At the r²SCAN+rVV10 level, PdTe5 [P2/m] shows an electric field gradient V_zz at Pd of 0.84 ×10²¹ V/m², a (V_xx − V_yy)/V_zz at the Pd site of 0.17, an unsigned quadrupole coupling constant (QCC) of Pd of 13.4 MHz and a highest nuclear quadrupole resonance frequency of palladium of 4.01 MHz.

At the DFT-r2SCAN level, Ca2Ir2AlSn3 [Cm, No. 8] shows a nearest-neighbour Ir–Al distance of 2.57 angstrom, a nearest-neighbour Ir–Sn distance of 2.67 angstrom and a nearest-neighbour Ca–Ir distance of 2.94 angstrom.

At the DFT-r2SCAN level, Mg3HfPd12 [P4/mmm, No. 123] shows a color coordinate L* of 81, an a* (CIELAB colour) of -2, a CIE b* of -2 and a CIELAB chroma C* of 3.

According to r²SCAN shifted to the HSE06 gap, K4TiO4 [P-1] has an absorption threshold for vertical transitions at α = 1 μm⁻¹ of 5.52 eV, a calculated optical absorption onset relative to E_g of 0.81 eV, an absorption threshold for vertical transitions at α = 10 μm⁻¹ of 6.26 eV, an optical absorption coefficient for vertical transitions at a wavelength of 589 nm of 0.00 per μm and a limiting efficiency of a 0.5-micrometre-thick solar cell based on the direct absorption spectrum of 0.0 %.

At the DFT-r2SCAN level, Sc3Mg3Zn2 [R3m, No. 160] shows a color coordinate L* of 78, an a* (CIELAB colour) of 2, a CIE b* of 0.00 and a CIELAB chroma C* of 2.

According to r²SCAN shifted to the HSE06 gap, YPd2F11 [I4/mcm, No. 140] has a static refractive index n(0) of 1.79, an optical permittivity ε_opt of 3.22, a refractive index at 589 nm of 1.85, an optical birefringence (λ → ∞) of 0.096, a birefringence Δn at 589 nm of 0.123 and a V_d of 17.

According to DFT-r2SCAN, Co4NiPt [P6/mmm, No. 191] has a N(E_F) with SOC of 0.65 per eV per atom and a spin-orbit-corrected cohesive energy E_coh of 4.73 eV per atom.

At the r²SCAN+rVV10 level, C5H10N3O4P [P-1, No. 2] shows an electric field gradient V_zz at P of -3.91 ×10²¹ V/m² and a (V_xx − V_yy)/V_zz at the P site of 0.40.

At the r²SCAN+rVV10 level, Ba2BeSb2 [Ibam] shows a nearest-neighbour Be–Sb distance of 2.62 angstrom and a nearest-neighbour Ba–Be distance of 3.33 angstrom.

At the DFT-r2SCAN level, Fe4Al3Si [P4/mmm, No. 123] shows an average interband contribution to Im(ε) in the 800–2500 nm range of 37.

At the r²SCAN+U level, RbBaPuBr6 [P-31c, No. 163] shows a net magnetic moment μ of 0.56 μB/atom.

At the DFT-r2SCAN level, TiCuGa [P6_3/mmc, No. 194] shows a Re(ε) at 633 nm of 0.84 and an optical dielectric constant (imaginary part, 633 nm) of 19.

At the DFT-r2SCAN level, Sr2MgSbO6 [R-3, No. 148] shows an average Sr Bader charge of 1.64 e, an average Mg Bader charge of 1.77 e, an average Sb Bader charge of 3.08 e and an average O Bader charge of -1.35 e.

According to DFT-r2SCAN, Nb12IrGa3 [Pmmm, No. 47] has a small-sphere absorption in water over the 400–700 nm range of 11 μm²/μm³ and a small-sphere absorption in water over the 700–1350 nm range of 3.5 μm²/μm³.

At the DFT-r2SCAN level, LaNiRhP2 [P4/nmm, No. 129] shows an elastic constant C11 of 229 GPa, an elastic constant C12 of 97.4 GPa, an elastic constant C13 of 108 GPa, an elastic constant C33 of 229 GPa, an elastic constant C44 of 82.8 GPa and an elastic constant C66 of 50.3 GPa.

At the DFT-r2SCAN level, Y6P2SeS3 [C2/m] shows a formation energy of -2.15 eV per atom.

At the DFT-r2SCAN level, VAlGe [P3_212, No. 153] shows a cell volume per atom of 14.6 Å^3/atom.

At the r²SCAN+rVV10 level, C22H10N8PtS8 [P-1, No. 2] shows an occupation n_5d per Pt atom of 8.7, a normalized first moment of the occupied Pt 5d projected density of states about the VBM of -3.29 eV, an occupation n_2p per C atom of 2.6, a normalized first moment of the occupied C 2p projected density of states about the VBM of -5.70 eV, an occupation n_2p per N atom of 3.4 and a normalized first moment of the occupied N 2p projected density of states about the VBM of -4.59 eV.

At the r²SCAN+U level, Cs2Ba2NpO6 [C2/m, No. 12] shows a ΔE_hull of 28 meV/atom and a volumetric mass density of 5.63 g/cc.

According to DFT-r2SCAN, Hf3Fe2Zn3 [P-62m, No. 189] (remark: metallic, and in good metals electrons carry most of the heat) has a Pugh ratio (K/G) of 2.02, a v_l of 4.30 km s⁻¹, a shear-wave speed c_s of 2.35 km s⁻¹, an average sound velocity of 2.62 km s⁻¹, a Θ_D of 306 K and an amorphous limit of the lattice thermal conductivity of 0.77 W m⁻¹ K⁻¹.

At the DFT-r2SCAN level, V2P5 [Pnma] shows a formation energy of -0.52 eV per atom.

At the r²SCAN+U level, BiCrTiO6 [P42nm] shows a m_e* (DOS) of 1.4 m_e, an effective density of states for electrons at T = 300 K of 4.3e+19 cm⁻³, an energy separation to the next conduction band of the same spin of 0.23 eV, a hole mass of 4.0 m_e, a density-of-states mass m_d* for holes of 5.4 m_e and a valence band effective density of states N_v at 300 K of 3.2e+20 cm⁻³.

According to DFT-r2SCAN, Li13In3 [Fd-3m, No. 227] has a bulk modulus B of 23 GPa.

According to r²SCAN+rVV10, Y4BiAs2Se [P2/m, No. 10] has an average Y Bader charge of 1.77 e, an average Bi Bader charge of -1.69 e, an average As Bader charge of -1.94 e and an average Se Bader charge of -1.51 e.